First-principles data

[PBEsol, with HSE06's band energies] KSmTe2 (space group R-3m), carriers: both: HSE06 electron DOS effective mass = 1.27 m_e, μ_p along the axis of maximum hole mobility, from full matrix elements = 50 cm²/Vs, μ_p in the basal plane of a uniaxial (tetragonal, trigonal or hexagonal) crystal = 50 cm²/Vs, μ_h along c (tetragonal, trigonal or hexagonal) = 18 cm²/Vs, weighted hole mobility μ(m*_DOS/m_e)^(3/2) = 38 cm²/Vs, momentum relaxation time τ_m for holes = 12 fs
[PBEsol, with HSE06's band energies] tetragonal barium cyanamide, carriers: electrons: HSE06 electron DOS effective mass = 0.81 m_e